* wurtzite GaN, magnesium-vacancy pair (Mg_Ga–V_N), net spin moment: 1 μB for charge +1, 0 μB for charge 0: r²SCAN (remark: one charge is never the lowest (negative U); such values missed their lab check) energy of the effective phonon mode at charge +1, 1D configuration coordinate for the +1/0 transition 20 meV, relaxation energy in charge state 0, from the equilibrium geometry of charge state +1 0.88 eV, Huang–Rhys factor S for relaxation in charge state 0 from the geometry of charge state +1 32, energy of the effective phonon mode at charge 0, 1D configuration coordinate for the +1/0 transition 24 meV, 0 K emission peak width (FWHM) for capture of a CBM electron by the +1 charge state 0.41 eV
* HfZrO4 [Pc], Mg on Hf's site next to interstitial H, net spin 1 μB at charge 0 and 0 μB at charge -1, in a metastable form at charge 0: HSE (remark: one charge is never the lowest (negative U); such values missed their lab check) energy of the effective phonon mode at charge 0, 1D configuration coordinate for the 0/-1 transition 28 meV, relaxation energy in charge state -1, from the equilibrium geometry of charge state 0 1.82 eV, Huang–Rhys factor S for relaxation in charge state -1 from the geometry of charge state 0 53, energy of the effective phonon mode at charge -1, 1D configuration coordinate for the 0/-1 transition 31 meV, 0 K emission peak width (FWHM) for capture of a CBM electron by the 0 charge state 0.63 eV